{"compound": "trigonal Cu2Mg11S12", "space_group": "P-3m1", "system": "partner: Ag(001)", "method": "r²SCAN+rVV10", "work of adhesion to Ag(001) (r2SCAN+rVV10) [J m-2]": 1.66, "wetting ratio with the silver (001) surface calculated using r2SCAN with the rVV10 van der Waals correction": 0.65, "interfacial energy γ with the silver (001) surface calculated using r2SCAN+rVV10 [J m-2]": 0.54}